r²SCAN run on Ba4 Ge1 Se2 (space group I4̄2d, no. 122), spin polarization neglected finished: density = 5.13 g/cm3, E_coh per atom = 4.03 eV/atom
r²SCAN run on Sc3TiTa4C8 (space group C2/m) finished: density = 9.15 g/cm3, decomposition energy (negative if stable) = 2 meV atom⁻¹, E_coh per atom = 7.69 eV/atom, total DOS at the Fermi energy = 0.15 per eV per atom
r²SCAN+rVV10 run on Ag2 Hg1 Se4 Si1 (space group I4̄, no. 82) finished: density = 6.20 g/cm3, decomposition energy (negative if stable) = 20 meV atom⁻¹, E_coh per atom = 3.13 eV/atom
r²SCAN run on Se8 Tb6 Th1 (space group Cmmm, no. 65) finished: density = 7.87 g/cm3, decomposition energy (negative if stable) = 29 meV atom⁻¹, total DOS at the Fermi energy = 0.46 per eV per atom
r²SCAN+rVV10 run on In2Ti4O9 (space group P-1) finished: density = 4.59 g/cm3, decomposition energy (negative if stable) = 83 meV atom⁻¹, E_coh per atom = 6.21 eV/atom
LDA run on Al7 Pd16 Ti6 (space group Fm3̄m, no. 225) finished: density = 8.56 g/cm3, decomposition energy (negative if stable) = 70 meV atom⁻¹, total DOS at the Fermi energy = 0.59 per eV per atom
r²SCAN+rVV10 run on Lu4 O12 Zr3 (space group P1̄, no. 2) finished: density = 8.02 g/cm3, decomposition energy (negative if stable) = -22 meV atom⁻¹, E_coh per atom = 7.56 eV/atom
r²SCAN+rVV10 run on yttrium monosulfide (YS) (space group P4mm, no. 99) finished: density = 4.55 g/cm3, E_coh per atom = 5.97 eV/atom, total DOS at the Fermi energy = 0.437 per eV per atom; vs observed: YS (cubic, Fm-3m): density = 4.92 g/cm³
r²SCAN+rVV10 run on Ba1 N2 Ti1 (space group Pbca, no. 61) finished: density = 5.00 g/cm3, decomposition energy (negative if stable) = 34 meV atom⁻¹, E_coh per atom = 5.75 eV/atom
HSE06 run on Al4 Ni3 Ru3 Te2 (space group P4̄m2, no. 115) finished: density = 7.13 g/cm3, decomposition energy (negative if stable) = 159 meV atom⁻¹
r²SCAN run on Ba2Y3Si2O9(BO3) (space group P21/m) finished: density = 4.91 g/cm3, decomposition energy (negative if stable) = 64 meV atom⁻¹, E_coh per atom = 6.67 eV/atom
r²SCAN run on TmMoO4Cl (space group C2/m) finished: density = 5.20 g/cm3, decomposition energy (negative if stable) = -26 meV atom⁻¹
r²SCAN run on Au1 Hf1 In1 (space group F4̄3m, no. 216) finished: density = 12.31 g/cm3, decomposition energy (negative if stable) = -56 meV atom⁻¹, E_coh per atom = 4.59 eV/atom
r²SCAN run on Ir1 Pr2 Zr1 (space group P4/nmm, no. 129) finished: density = 8.31 g/cm3, decomposition energy (negative if stable) = 37 meV atom⁻¹, total DOS at the Fermi energy = 1.02 per eV per atom
r²SCAN run on Y5Rh4Ge10 (space group P4/mbm) finished: density = 7.26 g/cm3, decomposition energy (negative if stable) = 1 meV atom⁻¹, E_coh per atom = 5.13 eV/atom, total DOS at the Fermi energy = 0.35 per eV per atom
r²SCAN run on Ni2Si (space group P-62m) finished: density = 7.51 g/cm3, decomposition energy (negative if stable) = -42 meV atom⁻¹, E_coh per atom = 5.18 eV/atom, total DOS at the Fermi energy = 0.30 per eV per atom; vs observed: Ni2Si (Pnma): density = 7.405 g/cm³ (X-ray)